DFT results

crystal & case & theory & remark & average bond-vector change from doping in cation layer 1, counting from the doped side [Å] & average bond-vector change from doping in cation layer 2, counting from the doped side [Å] & average bond-vector change from doping in cation layer 3, counting from the doped side [Å] & average bond-vector change from doping in cation layer 4, counting from the doped side [Å] & average bond-vector change from doping in cation layer 5, counting from the doped side [Å] & average bond-vector change from doping in cation layer 6, counting from the doped side [Å] \\
\hline
freestanding (001)-oriented monoclinic ZrO₂ (P21/c) thin film with a thickness of 6 cation layers & 2×1 cell, bare, doped with 1 N for O and 1 F for O per 54 Å² cell, dopants in the second cation layer & r2SCAN+rVV10 & not checked against measurements & 0.03 & 0.11 & 0.09 & 0.03 & 0.01 & 0.01 \\